Calculated properties

r2SCAN+rVV10 gives a top Al atom (originally bonded to 3 F and 3 O) carrying 1 N2H4 on fluorinated α-Al2O3(0001), with 10.2 F per nm² (in a rebuilt form of the surface, 1.37 nm² cell) (remark: the surface has many rebuilt forms, and lower ones may exist) an atoms-in-molecules (AIM) Bader charge of Al of 2.60 e, a combined Bader charge of the ligands of 0.06 e, an outward relaxation of the Al atom of 0.02 angstrom, a bond length from the Al atom to its nearest bonded surface atom of 1.76 angstrom and a remaining surface coordination of the Al atom, ligands excluded of 5. r2SCAN+rVV10 predicts that a top Al atom (originally bonded to 6 F) carrying 3 acac (the surface has 3 F fewer) on α-AlF3(01-12) at its sixfold site (1.92 nm² cell) (remark: a state may be metastable; crowded by its periodic images) has an atoms-in-molecules (AIM) Bader charge of Al of 2.63 e, a combined Bader charge of the ligands of -2.49 e, an outward relaxation of the Al atom of 1.42 angstrom, a bond length from the Al atom to its nearest bonded surface atom of 1.74 angstrom and a remaining surface coordination of the Al atom, ligands excluded of 2.